First-principles data

Compound; Space group; System; Method; Remark; Result; lab value
LaPdIn₄; Cmcm; -; PET-OMat-S (machine-learned potential); -; "VRH shear modulus G 27.40 GPa; E_VRH 71.85 GPa; Poisson's ratio (Hill) 0.311; aggregate compressional wave velocity V_P 3.558 km s⁻¹; polycrystalline shear wave velocity 1.863 km s⁻¹; elastic-constant Debye temperature T_D 213.0 K"; -
L12 ZrAl₃; Pm3̄m; neutral antisite Zr on the Al sublattice (Zr_{Al}), 32-atom cell; HSEsol; -; density of states within about 0.4 eV of the Fermi energy 0.339 states/eV per atom; -
Y₄SiPTe₂; P2/m; neutral antisite P on the Si sublattice (P_{Si}), 32-atom cell, from the pure elements; GGA-PBEsol; -; formation enthalpy -1.85 eV; -
Cu₁₄ZnGe; Amm2; neutral vacant Cu site (Va_{Cu}) (site 3 of 7), 48-atom cell, from the pure elements; GGA-PBEsol; -; formation enthalpy 1.17 eV; -
Hf₃PtAl₃Ge₂; P6̄2m; -; r2SCAN+SOC; -; density of states within about 0.2 eV of the Fermi energy 0.553 states/eV per atom; -
B4P3Sb; I-42m; -; GLLB-SC; -; calculated bandgap 1.46 eV; -
Ta₃Bi₂S₆; P6₃/mcm; Mo incorporated on the Bi sublattice (Mo_{Bi}), 1 in 8; GGA-PBEsol; -; spin polarization near the Fermi level 6.22 %; -
Sc2AuAl3; P63/mmc; (10-10) surface, 13.9 Å film; BEEF-vdW; -; work function φ 3.81 eV; -
MgNi₂IrO₆; R3; neutral interstitial Ar (Arᵢ), 40-atom cell; BEEF-vdW; doubtful; "cell spin magnetic moment 6 Bohr magnetons; max. atomic spin moment m_s 1.010 Bohr magnetons"; -
MgZr₃Rh₄(112̄0) slab; R3̄m; 9.1 Å film; HSE03; -; density of states within about 0.2 eV of the Fermi energy 0.482 states/eV per atom; -
stannite Cu₂ZnGeTe₄; -; Sn incorporated on the Ge sublattice (Sn_{Ge}), 1 in 4; HSE; -; "calculated largest E_g near the Fermi energy 0.499 eV; calculated energy separation between the highest filled and lowest empty states 0.499 eV"; -
Ca2Zn3Ge; Pmc21; (110) surface, 11.4 Å film; HISS; -; density of states within about 0.2 eV of the Fermi energy 0.316 states/eV per atom; -
La₂RhAs₂; P6₃/mmc; -; GGA-PBEsol; -; lowest zone-center optical phonon frequency (negative if imaginary) 40.54 1/cm; -
Ba₂YS₃(101̄0) slab; P3̄m1; 14.4 Å film; LDA; doubtful: it includes the strain energy of another functional's geometry; surface energy σ 0.94 J m-2; -
LaTaN₂O; Pmc2₁; -; HSE; -; "calculated largest E_g near the Fermi energy 2.162 eV; calculated energy separation between the highest filled and lowest empty states 2.162 eV"; LaTaN2O (perovskite): optical gap 2.0 eV (powder, from absorption onset wavelength, diffuse reflectance)
Ta₄AlC₃ MAX phase; -; Au incorporated on the Ta sublattice (Au_{Ta}) (6-fold site), 12.5% Au; LDA; -; density of states within about 0.4 eV of the Fermi energy 0.326 states/eV per atom; -
NaLiTe(100) slab; P4/nmm; 11.2 Å film; HSE; -; "⟨d_NN⟩ 2.824 angstrom; extent of the slab's atomic coordinates along the surface normal 8.985 angstrom; minimum nearest-neighbour distance 2.620 angstrom"; -
Pt₂Ag₇; P6̄2m; -; r²SCAN; -; enthalpy of formation 0.02 eV atom⁻¹; -
wurtzite CdO; P63mc; (11-20) surface, 9.1 Å film; GGA-PBEsol; -; "⟨d_NN⟩ 2.150 angstrom; extent of the slab's atomic coordinates along the surface normal 7.355 angstrom; minimum nearest-neighbour distance 2.105 angstrom"; -
Rb2LiTiCl6; P-3m1; -; r²SCAN; doubtful; average electron effective mass 4.44 m₀; -
Rh3Cu4; I4/mmm; (110) surface, 9.4 Å film; LDA; -; density of states within about 0.2 eV of the Fermi energy 1.319 states/eV per atom; -
SrRhO6I; P312; neutral Cu interstitial, 27-atom cell; r²SCAN; -; largest displacement magnitude among host-lattice atoms 0.137 angstrom; -
Sr₃As₂; Immm; -; r2SCAN+SOC; -; hole effective mass (harmonic mean over directions) 0.770 m₀; -
Y₃Ag₂Al(101̄0) slab; P3̄m1; 13.1 Å film; GGA-PBEsol; -; surface energy σ 1.24 J m-2; -